Simulation summary

rev-vdW-DF2 gives KNi₂Se₂ (I4/mmm, tetragonal) (at 4 GPa) a mean density of states in a window of roughly ±0.2 eV centred on EF of 1.044 states/eV per atom.
HSE06 predicts that Ta5Pt (Cmmm) has a mean density of states in a window of roughly ±0.2 eV centred on EF of 0.612 states/eV per atom.